DFT results

Crystal, Symmetry, Functional, Calculated energy band gap [eV]
BeAl2S4, Pnma, hybrid DFT (HSE06), 3.6
monoclinic Sb4B2O9, P2_1, hybrid DFT (HSE06), 4.6
monoclinic AlGa2MgLiTe4, P2_1/c, hybrid DFT (HSE06), 0.9
tetragonal Be4ZnS5, I-4, DD-RSH-CAM with spin-orbit coupling, 4.8
rhombohedral AuIrBa3Ra3, R3, DFT (r2SCAN), 0.0
tetragonal LaPb4TlSe6, I4_1/amd, hybrid DFT (HSE06), 0.7
tetragonal Be2GeS4, I-42m, DFT (r2SCAN), 2.4
rhombohedral Sn3Sb2Te2, R-3m, vdW-DF3-opt2, 0.0
orthorhombic Sn2InAuZn2Te8, P222, hybrid DFT (HSE06), 0.5
monoclinic Si3BAs5, C2/m, hybrid DFT (HSE06), 0.9
tetragonal Fe2Ge3, P-4c2, hybrid DFT (HSE06), 0.1
SrAlSn, P-6m2, DFT (r2SCAN), 0.0